crystal & space group & system & method & energy relative to the unstrained structure [meV atom⁻¹] & σ_uniaxial (tensile > 0) [GPa] \\
\hline
TaW & No. 65 & +3% strain along the [010] axis, no transverse cell relaxation & EAM (force field) & 17.92 & 11.10 \\